Calculated properties

DFT-r2SCAN run on AlRhRuNb, thin film exposing the (110) face, thickness ~8 Å, Cu replacing the outermost Al atoms finished: theoretical band gap = 0.00 eV
TASK run on AgYSTe [C2/m, no. 12] finished: theoretical band gap = 2.33 eV